compound	case	functional	remark	lower bound on log10(r_uptake on Ru(0001) / r_uptake on SiOCH) at 150 °C	log10(uptake rate on Ru(0001) / uptake rate on SiOCH) at 150 °C, upper limit
bare Ru(0001) vs. methylated amorphous SiO2 standing in for SiOCH, σ(Si-CH3) = 2.8 nm⁻², σ(OH) = 1.4 nm⁻²	initial uptake of bis(ethylcyclopentadienyl)ruthenium after the inhibitor 1,3-dimethylimidazol-2-ylidene (100 Pa; a layer with a one-molecule gap in each cell wherever it stays), precursor at 10 Pa	transition-state theory on optB88-vdW//r²SCAN+rVV10 (no better than guessing on published processes)	r2SCAN+rVV10 missed its lab check on sticking probabilities; first steps on ideal surfaces, not a film's selectivity; one patch of a glass that a learned potential made; the limits are for a further step that takes 1 s or no time; the slab may have a lower form; this approach missed its lab check on selectivity; uptake on Ru(0001) is rough; uptake on SiOCH may be too high	9.9	13.6